First-principles data

Formula  Space group  Method  Computed VBM–CBM gap [eV]
triclinic ordered CaSn$_{0.5}$Ge$_{0.5}$Cl$_4$  P-1  HSE06  3.73